Compound & Case & Method & Remark & Result \\
\hline
amorphous Si3N4 with 4.3 NH2 and 4.3 NH per nm² & reaction [C2H3O2]* + Ru(dmbd)(CO)3 → [C2H3O2]Ru(dmbd)(CO)2* + CO (Ru(dmbd)(CO)3 = tricarbonyl(2,3-dimethylbutadiene)ruthenium) at a full inhibitor layer of acetic acid (bound by AcOH + NH2* → C2H3O2* + NH3; 4.3 per nm²), less one molecule per cell,, 1.16 nm² cell & r²SCAN+rVV10 & not checked against measurements; an unconfirmed saddle; its edge-sharing tetrahedra may be unusually reactive; one patch of a glass that a learned potential made; the slab has a lower form & transition-state energy referenced to the reactants at infinite separation 1.01 eV; barrier height measured from the adsorbed state 1.79 eV \\
non-crystalline Si2N2O & reaction Si-O + HF → Si-F + H-O of one molecule with one Si-O bond, a single typical 1.64 Å bond between the attacked Si (bound to 1 O, 3 N) and the leaving O (bound to 2 Si, bond angle 114°) & r²SCAN+rVV10 & barely checked against measurements; a learned potential made the glass; probably about 0.2 eV too low, to judge by coupled cluster on molecules; the attacked bond doesn't fully break & energy of the activated complex relative to the free gas and the bare glass 1.73 eV; reaction barrier measured from the molecule's most stable state beside the bond 1.84 eV \\
amorphous HfO2 with 6.7×10¹⁴ OH/cm² & reaction Hf(NEtMe)4 → HfC12H32N4(H)* (in which the surface's O-H bond parts, with what it took from the surface in brackets; Hf(NEtMe)4 = tetrakis(ethylmethylamido)hafnium) at a full inhibitor layer of (dimethylamino)trimethylsilane (bound by SiMe3(NMe2) + H* → SiC3H9* + C2H7N; 2.5 per nm²), A = 1.19 nm² per cell & HSE06-D3(BJ)//r²SCAN+rVV10 & not checked against measurements; an unconfirmed saddle; one patch of a glass that a learned potential made & transition-state energy referenced to the reactants at infinite separation -0.35 eV; barrier height measured from the adsorbed state 0.73 eV; transition-state energy difference between the inhibited and uninhibited surfaces (inhibited − uninhibited, each at its best site) 1.40 eV \\
bare Pt(111) & reaction RuCp2 → C10H9Ru* + H* (by C-H scission; RuCp2 = bis(cyclopentadienyl)ruthenium), 1.07 nm² cell & r²SCAN+rVV10 & this method missed its lab check on barriers; a higher saddle may lie on the way; its electronic state is in doubt & transition-state energy referenced to the reactants at infinite separation -1.48 eV \\
non-crystalline Hf2Si2O5N2 & reaction Si-O + H2O → Si-OH + H-O of one molecule with one Si-O bond, one bond selected for low TS and product energies, r = 1.62 Å, CN(attacked Si) = 3 O + 1 N, CN(leaving O) = 2 Si, angle at the leaving atom 132° & PBE0-D3(BJ) on r²SCAN+rVV10 geometries & barely checked against measurements; a learned potential made the glass; other bonds change too; probably about 0.2 eV too low, to judge by coupled cluster on molecules; the search is unsure in glasses with a metal; includes a lasting rearrangement of the glass & energy of the activated complex relative to the free gas and the bare glass 0.23 eV \\
amorphous SiO2 with 4.1×10¹⁴ OH/cm² & reaction O-H* + MoCl5 → O-MoCl4* + HCl at a full inhibitor layer of (tert-butyl)(dimethylamino)dimethylsilane (bound by SiMe2(tBu)(NMe2) + H* → SiC6H15* + C2H7N; 2.1 per nm²), A = 1.45 nm² per cell & optB88-vdW//r²SCAN+rVV10 & not checked against measurements; one patch of a glass that a learned potential made; the slab has a lower form & transition-state energy referenced to the reactants at infinite separation 0.53 eV; barrier height measured from the adsorbed state 1.48 eV; transition-state energy difference between the inhibited and uninhibited surfaces (inhibited − uninhibited, each at its best site) 1.15 eV; reaction energy to the adsorbed products, relative to the separated reactants 0.23 eV; ΔE, separated reactants → separated products -0.17 eV \\
bare W(110) & reaction [CH3O3S]* + Mo(CO)6 → [CH3O3S]Mo(CO)5* + CO at a full inhibitor layer of methanesulfonic acid (bound by MeSO3H → CH3SO3* + ½ H2; 6.1 per nm²), less one molecule per cell,, 1.48 nm² cell & r²SCAN+rVV10 & not checked against measurements & transition-state energy referenced to the reactants at infinite separation 0.94 eV; barrier height measured from the adsorbed state 1.35 eV; reaction energy to the adsorbed products, relative to the separated reactants 0.07 eV; ΔE, separated reactants → separated products 0.26 eV \\
amorphous MoO3 with 4.1 OH per nm² (a model of molybdenum's native oxide) & reaction Hf(NMe2)4 → Hf(NMe2)3* + NMe2* (Hf(NMe2)4 = tetrakis(dimethylamido)hafnium) at a full inhibitor layer of aniline (bound by aniline + OH* → C6H6N* + H2O; 2.7 per nm²), 1.46 nm² cell & r²SCAN+rVV10 & not checked against measurements; a structure isn't fully relaxed; from a constrained structure, not a true saddle; one patch of a glass that a learned potential made & transition-state energy referenced to the reactants at infinite separation -1.65 eV; barrier height measured from the adsorbed state 0.27 eV; transition-state energy difference between the inhibited and uninhibited surfaces (inhibited − uninhibited, each at its best site) -0.40 eV \\
clean ruthenium (0001) surface & reaction Ru(tmm)(CO)3 → Ru(tmm)(CO)2* + CO* (Ru(tmm)(CO)3 = tricarbonyl(trimethylenemethane)ruthenium) at a full inhibitor layer of C6H6 (bound by C6H6 → C6H6*; 2.5 per nm²), A = 1.57 nm² per cell & rev-vdW-DF2//r²SCAN+rVV10 & not checked against measurements; includes a rearrangement of the surface; the inhibitors move aside, over an unknown barrier; the top may be a constrained point on the way into the layer & transition-state energy referenced to the reactants at infinite separation 1.21 eV; transition-state energy difference between the inhibited and uninhibited surfaces (inhibited − uninhibited, each at its best site) 4.55 eV \\
OSG network (SiCOH) of composition Si32C16O48H32 whose bridging units are 25% CH2 & reaction Si-O + HBr → Si-Br + H-O of one molecule with one Si-O bond, attack at the Si of one SiO3C1 unit, 1.63 Å bond picked for low saddle-point energy, leaving O shared by 2 Si with a bridging angle of 130° & PBE0-D3(BJ) on r²SCAN+rVV10 geometries & barely checked against measurements; the glass is a bond-switching model; probably about 0.2 eV too low, to judge by coupled cluster on molecules; the attacked bond doesn't fully break & energy of the activated complex relative to the free gas and the bare glass 0.79 eV; reaction barrier measured from the molecule's most stable state beside the bond 1.08 eV \\
clean molybdenum (110) surface & reaction Ru(tmm)(CO)3 → Ru(tmm)(CO)2* + CO* (Ru(tmm)(CO)3 = tricarbonyl(trimethylenemethane)ruthenium) at a full inhibitor layer of butylphosphonic acid (bound by BuPO3H2 → PC4H10O3* + ½ H2; 5.9 per nm²), A = 1.54 nm² per cell & optB88-vdW//r²SCAN+rVV10 & not checked against measurements; a surface atom is drawn up, over an unknown barrier; from a constrained structure, not a true saddle; its electronic state is in doubt; the inhibitors move aside, over an unknown barrier & transition-state energy referenced to the reactants at infinite separation 9.82 eV; barrier height measured from the adsorbed state 10.26 eV; transition-state energy difference between the inhibited and uninhibited surfaces (inhibited − uninhibited, each at its best site) 14.32 eV \\
FSG dielectric (SiOF) with [F] = 7 at.% (Si36F8O68) & reaction Si-F + H2 → Si-H + HF of one molecule with one Si-F bond, average of 3 typical bonds & r²SCAN on r²SCAN+rVV10 geometries & barely checked against measurements; the glass is a bond-switching model; probably about 0.2 eV too low, to judge by coupled cluster on molecules & energy of the activated complex relative to the free gas and the bare glass 2.66 eV; reaction barrier measured from the molecule's most stable state beside the bond 2.69 eV \\
amorphous Al2O3 with 7.2×10¹⁴ OH/cm² & reaction O-H* + MoOF4 → O-MoOF3* + HF at a full inhibitor layer of acetylacetone (enol) (bound by Hacac + OH* → C5H7O2* + H2O; 3.6 per nm²), less one molecule per cell,, A = 1.11 nm² per cell & optB88-vdW//r²SCAN+rVV10 & not checked against measurements; one patch of a glass that a learned potential made; the slab has a lower form; the top may be a constrained point on the way into the layer & transition-state energy referenced to the reactants at infinite separation -0.57 eV; transition-state energy difference between the inhibited and uninhibited surfaces (inhibited − uninhibited, each at its best site) 0.64 eV \\
hydroxylated monoclinic ZrO2(-111) with 4.5 bridging OH nm⁻² & reaction O-H* + MoOF4 → O-MoF4(OH)*, A = 1.33 nm² per cell & rev-vdW-DF2//r²SCAN+rVV10 & r2SCAN+rVV10 missed its lab check on barriers; other bonds change too & transition-state energy referenced to the reactants at infinite separation -1.04 eV \\
H/O/TiN(111) with a full O layer on the next-layer N sites and an H:O ratio of 1:3, H sitting on O & reaction O-H* + MoCl5 → O-MoCl4* + HCl at a full inhibitor layer of trimethoxy(propyl)silane (bound by Si(nPr)(OMe)3 + H* → SiC5H13O2* + CH4O; 1.8 per nm²), A = 1.62 nm² per cell & rev-vdW-DF2//r²SCAN+rVV10 & not checked against measurements; from a constrained structure, not a true saddle & transition-state energy referenced to the reactants at infinite separation -0.49 eV; transition-state energy difference between the inhibited and uninhibited surfaces (inhibited − uninhibited, each at its best site) 0.27 eV \\
amorphous TiO2 with 4.1×10¹⁴ OH/cm² & reaction [C5H5N]H* + Ru(EtCp)2 → [C5H5N]Ru(EtCp)* + EtCpH (Ru(EtCp)2 = bis(ethylcyclopentadienyl)ruthenium) at a full inhibitor layer of pyridine (bound by pyridine + H* → C5H6N*; 1.4 per nm²), less one molecule per cell,, A = 1.46 nm² per cell & r²SCAN+rVV10 & not checked against measurements; one patch of a glass that a learned potential made & transition-state energy referenced to the reactants at infinite separation 1.07 eV; barrier height measured from the adsorbed state 2.07 eV; reaction energy to the adsorbed products, relative to the separated reactants 0.19 eV; ΔE, separated reactants → separated products 0.72 eV \\